Simulation summary

r2SCAN+rVV10 predicts that the (010) face of orthorhombic tungsten(VI) fluoride in Pnma, orthorhombic has a surface energy σ of 0.12 J/m2.